MnHg2In4Sn2 (P2/m), wavelength: 633, thickness: 10 by r²SCAN → mean absorption cross section per unit volume of a small sphere in water at wavelengths from 400 to 700 nm 11.5 μm² per μm³, mean absorption cross section per unit volume of a small sphere in water at wavelengths from 700 to 1350 nm 2.6 μm² per μm³, average interband ε2 from 800 to 2500 nm 72.8
Sc6As5Se (C2/m) by r²SCAN → shear elastic modulus 64 GPa, modulus of elasticity in tension 155 GPa
(221)-oriented BeThO3 surface (Pm-3m) by r²SCAN → surface energy σ 0.79 J m-2
ZrTiRu2Rh2Al2 (I-42d) by Boltzmann equation in r²SCAN (remark: without scattering by electrons) → κL anisotropy (max/min) at 300 K from the r²SCAN phonon BTE 1.12, lattice contribution to the thermal conductivity along the least conducting axis at 300 K, calculated by solving the BTE with the r²SCAN functional 16.44 W/(m K), lattice thermal conductivity (κxx + κyy + κzz)/3 at 300 K in r2SCAN 17.7 W/(m K)
CsKSb2S4 (C2), temperature: 600, bands: hse06, doping: 21 by Boltzmann transport with scattering in proportion to the density of states (r²SCAN's bands fitted to HSE06's, with spin-orbit coupling) → thermoelectric power for 10²¹ electrons/cm³ at 600 K assuming a relaxation time inversely proportional to the density of states -74 μV/K, thermopower at 600 K for hole doping of 10²¹ cm⁻³ in the DOS scattering model 58 μV/K
CdZnGe2P4 (I-4) by TASK → computed offset of the lowest direct gap above the band gap from the TASK meta-GGA 0.18 eV
Sc4Te4Se (C2/m) by Meep, on r²SCAN → WGP ER (λ = 365 nm) 19.8 dB, wire-grid polarizer transmittance at 365 nm 69 %
Bi14O14(TeO3)4TeSe2 (Fmm2) by HSE → computed electronic band gap 1.37 eV
Na2CaAu2 (P42/mnm) by r²SCAN → formation energy -0.47 eV atom⁻¹
SrBi2Ta2O9 (I4/mmm) by r²SCAN → net magnetization 0.00 Bohr magnetons per atom
U2Fe2C3 (C2/m) by r²SCAN → maximum local magnetic moment 2.08 Bohr magnetons, saturation magnetisation μ_0M_s 0.00 T, unsigned degree of spin polarisation at EF 0.00 %, energy of the lowest non-ferromagnetic order relative to the ferromagnetic state -58 meV per magnetic atom
ferroelectric LiNbO3 (R3c) by r²SCAN → shear elastic modulus 67 GPa, modulus of elasticity in tension 169 GPa; vs lab value: shear modulus 68 GPa, Young's modulus 170 GPa